LiRh$_{2}$Sn (Fm$\bar{3}$m, No. 225) / DFT-PBEsol / cell volume per atom: 14.3 Å3/atom